DFT results

[derived from diffusion Monte Carlo on cohesion (with LDA's fixed nodes, against r2SCAN+rVV10)] cubic antiperovskite Mg3AsN: decrease in cohesive energy E_coh with diffusion Monte Carlo (DMC) = 0.28 eV per atom
[derived from diffusion Monte Carlo on cohesion (with LDA's fixed nodes, against r2SCAN+rVV10)] matlockite-type calcium hydride bromide: decrease in cohesive energy E_coh with diffusion Monte Carlo (DMC) = 0.12 eV per atom
[derived from diffusion Monte Carlo on cohesion (with LDA's fixed nodes, against r2SCAN+rVV10)] zirconium(II) iodide (ZrI2) [No. 160]: decrease in cohesive energy E_coh with diffusion Monte Carlo (DMC) = 0.05 eV per atom